Simulation summary

PET-OMat-S (machine-learned potential) run on RuAl5 (R-3c) finished: enthalpy of formation = -0.28 eV atom⁻¹